Calculations on orthorhombic ordered SnSb<sub>1.5</sub>As<sub>1.5</sub> (space group Fmm2, No. 42) with r2SCAN meta-GGA yield an average distance from As to its 6 nearest neighbors of 3.007 Å.

With r²SCAN+SOC, we obtain for tetragonal BaCuAlSi<sub>2</sub> (space group I-4m2, No. 119) (+1.6% uniaxial strain along [001], other dimensions held) an electronic DOS in a window of about ±0.2 eV centered on the Fermi energy of 0.215 states/eV per atom, an E(ε) − E(0) of 2.020 meV/atom and a stress along the uniaxial loading direction (positive for tension) of 1.905 GPa.

Calculations on cubic Ta<sub>2</sub>MoPd (space group Fm-3m, No. 225) with r2SCAN meta-GGA yield a ΔH<sub>f</sub> of -0.12 eV/atom.

Calculations on orthorhombic InAl<sub>2</sub>PAs<sub>2</sub> (space group Immm, No. 71) with r²SCAN-L (remark: doubtful: it includes the strain energy of another functional's geometry) yield a ΔH<sub>f</sub> of -0.19 eV/atom.

With r2SCAN meta-GGA, we obtain for K3RbGe2As4 (space group Cm) (+1% uniaxial strain along [100]) an a-axis length of 15.41 Å, a lattice parameter b of 6.576 Å, a lattice parameter c of 7.110 Å, a theoretical density of 3.379 g/cm^3, an average nearest-neighbor distance of 2.863 Å and a smallest first-neighbour distance of rubidium of 3.496 Å.

Calculations on rhombohedral VGaF<sub>6</sub> (space group R-3, No. 148) (+2.25% biaxial strain in the (0001) plane) with TM yield a largest on-site spin moment of 1.830 Bohr magnetons, an E(ε) − E(0) of 0.508 meV/atom and a mean in-plane stress (negative in compression) of 1.186 GPa.

Calculations on trigonal Hf<sub>4</sub>V<sub>2</sub>CN (space group P-3m1, No. 164) with r2SCAN meta-GGA yield a ΔH<sub>f</sub> of -0.58 eV/atom.

Calculations on Mo2CGe (space group R3m) with HSE12 yield an electronic DOS in a window of about ±0.2 eV centered on the Fermi energy of 0.416 states/eV per atom and a mean Fermi velocity ⟨v<sub>F</sub>⟩ of 5.974 10⁵ m/s.